Calculated properties

Q: What does PBEsol give for LiMnO2 (P21/c)?
A: The volumetric mass density is 4.50 g/cm3.
In experiments on LiMnO2 (orthorhombic, Pmmn), the density is 4.2 g/cm³.

Q: What does r2SCAN give for Na3TlCeO5 (P-1) (no spin)?
A: The volumetric mass density is 5.95 g/cm3 and the atomization energy per atom is 4.41 eV/atom.

Q: What does r2SCAN give for CuBaH3 (#186)?
A: The volumetric mass density is 4.95 g/cm3 and the atomization energy per atom is 2.97 eV/atom.

Task: estimate the r2SCAN result for silver iodide (AgI) (#150).
Answer: volumetric mass density 5.96 g/cm3 and atomization energy per atom 2.32 eV/atom
Measurements on AgI (iodargyrite, P63mc) find a density of 5.69 g/cm³ (measured specific gravity). Measurements on AgI (phase not stated) find a cohesive energy of 108.3 kcal/mol, or 2.348 eV per atom (experimental atomization energy per formula unit).